{"compound": "an isolated pair of neutral Ti and Zn atoms", "system": "lowest electronic state found, head-on collision, by centre-of-mass energy", "method": "scalar-relativistic ωB97M-V", "remark": "not checked against measurements", "distance of closest approach (at 1 eV) [Å]": 2.184, "distance of closest approach (at 3 eV) [Å]": 1.890, "distance of closest approach (at 10 eV) [Å]": 1.551, "distance of closest approach (at 30 eV) [Å]": 1.253, "distance of closest approach (at 100 eV) [Å]": 0.967, "distance of closest approach (at 300 eV) [Å]": 0.728}
{"compound": "an isolated pair of neutral Au atoms", "system": "lowest electronic state found, head-on collision, by centre-of-mass energy", "method": "scalar-relativistic MP2", "remark": "not checked against measurements", "distance of closest approach (at 1 eV) [Å]": 1.991, "distance of closest approach (at 3 eV) [Å]": 1.913, "distance of closest approach (at 10 eV) [Å]": 1.758, "distance of closest approach (at 30 eV) [Å]": 1.555, "distance of closest approach (at 100 eV) [Å]": 1.294, "distance of closest approach (at 300 eV) [Å]": 1.042}